Simulation summary

Calculations on a sheet of SnGeBi4Te8 (Cm) (1 layer) with HSE06@PBE yield a calculated band gap of 0.54 eV.